Ge at the coincidence boundary between Mo (110) and TiN (001), site of lowest segregation energy, one solute atom per 0.84 nm², near-coincidence match of 12:10 surface cells, in-plane rotation 26.2°, misfit accommodated by straining TiN -1.9% and -4.1%; r²SCAN (remark: an idealized interface, with no sites tried inside the TiN); d_min(Ge-Mo) at the Ge solute 2.48 Å; d_min(Ge-Ti) at the Ge solute 2.55 Å; d_min(Ge-N) at the Ge solute 3.39 Å; Bader charge of the germanium solute -0.99 e; Voronoi cell volume of the Ge solute 13.4 Å³